Calculated properties

| Formula | Symmetry | Theory | Remark | Energy of formation [eV/atom] |
|---|---|---|---|---|
| TiNiAgAl | F-43m | SevenNet-0 (machine-learned potential) | - | -0.2 |
| BaFe2Sb4O14 | C2/c | GGA-PBEsol | - | -1.3 |
| Cr6AgSe8 | R-3 | SevenNet-l3i5 (machine-learned potential) | - | -0.4 |
| Pb2SnHg2Te5 | R3m | AM05 | doubtful: it includes the strain energy of another functional's geometry | -0.3 |
| Cu2SiSe3 | Cmc21 | GGA-PBEsol | - | -0.3 |
| BeNa2F4 | I-42m | GGA-PBEsol | - | -2.9 |
| TaRh3 | P63/mmc | GGA-PBEsol | - | -0.6 |
| Hf4CdC2As | P-6m2 | r2SCAN+rVV10 | doubtful: it includes the strain energy of another functional's geometry | -0.9 |
| Ge2Se5 | C2/m | HSE | - | 0.0 |
| CoPt2Cu | P4/mmm | HSE | doubtful: it includes the strain energy of another functional's geometry | -0.4 |
| BaPb2Te2Se | Immm | GGA-PBEsol | - | -0.9 |
| IrRe3 | Pm-3m | PET-OMat-S (machine-learned potential) | - | -0.1 |
| HgSnSeTe | P3m1 | r2SCAN+rVV10 | - | -0.1 |
| Na2PbBr4 | C2/m | GGA-PBEsol | - | -1.4 |
| Ti2CoZn | P4/mmm | r²SCAN | - | -0.2 |
| AsTe2 | R-3m | SevenNet-0 (machine-learned potential) | doubtful: it includes the strain energy of another functional's geometry | 0.0 |
| CdWN2 | P63/mmc | RPA@r2SCAN | - | -0.1 |
| Ta2NbMo5 | I4/mmm | r2SCAN+SOC | - | -0.2 |
| Sc4HfNi5 | P4/mmm | GGA-PBEsol | - | -0.5 |
| Mn4HgGaC2 | P-6m2 | GGA-PBEsol | - | -0.1 |
| Ag3CuF8 | R-3m | PET-MAD-S 1.6 (machine-learned potential) | - | -1.4 |
| TiTaCo3Cu | R3m | HSE | doubtful: it includes the strain energy of another functional's geometry | 0.3 |
| La4In5S13 | Pbam | LDA | - | -1.5 |
| GeSnO2Br2 | P4mm | r²SCAN | doubtful: it includes the strain energy of another functional's geometry | -1.0 |